DFT results

Calculations on an MFM capacitor at V = 0 (film: Pca21 Hf0.5Zr0.5O2 (001), both electrodes: W (110)) (8 cation planes thick, ordered alloy, bcc W strained to fit the film, abrupt single-domain model, polarization counted from cubic fluorite, polarized from bottom to top, with one O moved from the film's outermost layer into the electrode at the bottom interface, one per 79 Å², neutral cell, planes counted from the interface that the polarization points away from) with r²SCAN+rVV10 (remark: not checked against measurements; the moved atom left the layer that it was put in) yield an out-of-plane polar cation–anion displacement in cation layer 2 of 0.29 Å, an out-of-plane polar cation–anion displacement in cation layer 3 of 0.30 Å, an out-of-plane polar cation–anion displacement in cation layer 4 of 0.31 Å, an out-of-plane polar cation–anion displacement in cation layer 5 of 0.31 Å, an out-of-plane polar cation–anion displacement in cation layer 6 of 0.31 Å and an out-of-plane polar cation–anion displacement in cation layer 7 of 0.32 Å.

Calculations on a short-circuited Ni(001)/Hf0.5Zr0.5O2(001)/Ni(001) capacitor with the film in the ferroelectric Pca2_1 phase (8 cation planes thick, ordered alloy, fcc Ni strained to fit the film, abrupt single-domain model, polarization counted from cubic fluorite, planes counted from the interface that the polarization points away from) with r²SCAN+rVV10 (remark: not checked against measurements) yield an out-of-plane polar cation–anion displacement in cation layer 2 of 0.30 Å, an out-of-plane polar cation–anion displacement in cation layer 3 of 0.31 Å, an out-of-plane polar cation–anion displacement in cation layer 4 of 0.31 Å, an out-of-plane polar cation–anion displacement in cation layer 5 of 0.31 Å, an out-of-plane polar cation–anion displacement in cation layer 6 of 0.32 Å and an out-of-plane polar cation–anion displacement in cation layer 7 of 0.34 Å.

With r²SCAN+rVV10, we obtain for a shorted capacitor of polar (Pca21) Hf0.5Zr0.5O2 (001) between N-ended WN(0001) electrodes (8 cation planes thick, ordered alloy, NiAs-type WN strained to fit the film, abrupt single-domain model, polarization counted from cubic fluorite, planes counted from the interface that the polarization points away from) (remark: not checked against measurements; the electrode is strained by up to 7.2%; the relaxation didn't fully converge; an electrode reconstructed) an out-of-plane polar cation–anion displacement in cation layer 2 of 0.38 Å, an out-of-plane polar cation–anion displacement in cation layer 3 of 0.38 Å, an out-of-plane polar cation–anion displacement in cation layer 4 of 0.38 Å, an out-of-plane polar cation–anion displacement in cation layer 5 of 0.39 Å, an out-of-plane polar cation–anion displacement in cation layer 6 of 0.40 Å and an out-of-plane polar cation–anion displacement in cation layer 7 of 0.40 Å.

With r²SCAN+rVV10, we obtain for the short-circuited TiN(111)/Pca2_1-Hf0.5Zr0.5O2(001)/TiN(111) heterostructure with each electrode terminated by its Ti plane (8 cation planes thick, ordered alloy, rock-salt TiN strained to fit the film, abrupt single-domain model, polarization counted from cubic fluorite, with 1/6 O removed for each outermost cation at its top interface, polarized toward the top interface, planes counted from the interface that the polarization points away from) (remark: not checked against measurements) an out-of-plane polar cation–anion displacement in cation layer 2 of 0.25 Å, an out-of-plane polar cation–anion displacement in cation layer 3 of 0.26 Å, an out-of-plane polar cation–anion displacement in cation layer 4 of 0.26 Å, an out-of-plane polar cation–anion displacement in cation layer 5 of 0.26 Å, an out-of-plane polar cation–anion displacement in cation layer 6 of 0.25 Å and an out-of-plane polar cation–anion displacement in cation layer 7 of 0.24 Å.

Calculations on a (001)-oriented polar orthorhombic Hf0.5Zr0.5O2 film (space group Pca2_1) between two short-circuited RhAl(110) electrodes (8 cation planes thick, ordered alloy, CsCl-type RhAl strained to fit the film, abrupt single-domain model, polarization counted from cubic fluorite, planes counted from the interface that the polarization points away from) with r²SCAN+rVV10 (remark: not checked against measurements) yield an out-of-plane polar cation–anion displacement in cation layer 2 of 0.30 Å, an out-of-plane polar cation–anion displacement in cation layer 3 of 0.32 Å, an out-of-plane polar cation–anion displacement in cation layer 4 of 0.32 Å, an out-of-plane polar cation–anion displacement in cation layer 5 of 0.32 Å, an out-of-plane polar cation–anion displacement in cation layer 6 of 0.33 Å and an out-of-plane polar cation–anion displacement in cation layer 7 of 0.34 Å.

With r²SCAN+rVV10, we obtain for a ferroelectric orthorhombic (Pca2_1) Hf0.5Zr0.5O2 (001) film sandwiched between short-circuited LaO-terminated LaNiO3(001) electrodes (8 cation planes thick, ordered alloy, cubic perovskite LaNiO3 strained to fit the film, abrupt single-domain model, polarization counted from cubic fluorite, planes counted from the interface that the polarization points away from) (remark: not checked against measurements; the electrode is strained by up to 6.2%; an electrode reconstructed) an out-of-plane polar cation–anion displacement in cation layer 2 of 0.28 Å, an out-of-plane polar cation–anion displacement in cation layer 3 of 0.28 Å, an out-of-plane polar cation–anion displacement in cation layer 4 of 0.28 Å, an out-of-plane polar cation–anion displacement in cation layer 5 of 0.28 Å, an out-of-plane polar cation–anion displacement in cation layer 6 of 0.28 Å and an out-of-plane polar cation–anion displacement in cation layer 7 of 0.27 Å.

Calculations on a metal-ferroelectric-metal stack of (001)-oriented Pca2_1 HfO2 and Si-terminated CoSi2(001) at zero bias (8 cation planes thick, fluorite-type CoSi2 strained to fit the film, abrupt single-domain model, polarization counted from cubic fluorite, planes counted from the interface that the polarization points away from) with r²SCAN+rVV10 (remark: not checked against measurements; the electrode is strained by up to 5.6%) yield an out-of-plane polar cation–anion displacement in cation layer 2 of 0.28 Å, an out-of-plane polar cation–anion displacement in cation layer 3 of 0.29 Å, an out-of-plane polar cation–anion displacement in cation layer 4 of 0.29 Å, an out-of-plane polar cation–anion displacement in cation layer 5 of 0.29 Å, an out-of-plane polar cation–anion displacement in cation layer 6 of 0.29 Å and an out-of-plane polar cation–anion displacement in cation layer 7 of 0.28 Å.

Calculations on a shorted capacitor of polar (Pca21) Hf0.5Zr0.5O2 (001) between Mo(110) electrodes (8 cation planes thick, ordered alloy, bcc Mo strained to fit the film, abrupt single-domain model, polarization counted from cubic fluorite, polarized from bottom to top, with one O vacancy between cation planes 1 and 2 from the bottom, on a site that is fourfold in the bulk, one per 79 Å², neutral cell, planes counted from the interface that the polarization points away from) with r²SCAN+rVV10 (remark: not checked against measurements; the defect is spread over several sites) yield an out-of-plane polar cation–anion displacement in cation layer 2 of 0.26 Å, an out-of-plane polar cation–anion displacement in cation layer 3 of 0.29 Å, an out-of-plane polar cation–anion displacement in cation layer 4 of 0.30 Å, an out-of-plane polar cation–anion displacement in cation layer 5 of 0.30 Å, an out-of-plane polar cation–anion displacement in cation layer 6 of 0.30 Å and an out-of-plane polar cation–anion displacement in cation layer 7 of 0.30 Å.

With r²SCAN+rVV10, we obtain for the short-circuited NbN(111)/Pca2_1-HfO2(001)/NbN(111) heterostructure with each electrode terminated by its N plane (8 cation planes thick, rock-salt NbN strained to fit the film, abrupt single-domain model, polarization counted from cubic fluorite, planes counted from the interface that the polarization points away from) (remark: not checked against measurements; an electrode reconstructed) an out-of-plane polar cation–anion displacement in cation layer 2 of 0.31 Å, an out-of-plane polar cation–anion displacement in cation layer 3 of 0.33 Å, an out-of-plane polar cation–anion displacement in cation layer 4 of 0.34 Å, an out-of-plane polar cation–anion displacement in cation layer 5 of 0.34 Å, an out-of-plane polar cation–anion displacement in cation layer 6 of 0.36 Å and an out-of-plane polar cation–anion displacement in cation layer 7 of 0.37 Å.

Calculations on the short-circuited TaN(111)/Pca2_1-Hf0.5Zr0.5O2(001)/TaN(111) heterostructure with each electrode terminated by its Ta plane (6 cation planes thick, ordered alloy, rock-salt TaN strained to fit the film, abrupt single-domain model, polarization counted from cubic fluorite, planes counted from the interface that the polarization points away from) with r²SCAN+rVV10 (remark: not checked against measurements; an electrode reconstructed) yield an out-of-plane polar cation–anion displacement in cation layer 2 of 0.32 Å, an out-of-plane polar cation–anion displacement in cation layer 3 of 0.33 Å, an out-of-plane polar cation–anion displacement in cation layer 4 of 0.34 Å and an out-of-plane polar cation–anion displacement in cation layer 5 of 0.33 Å.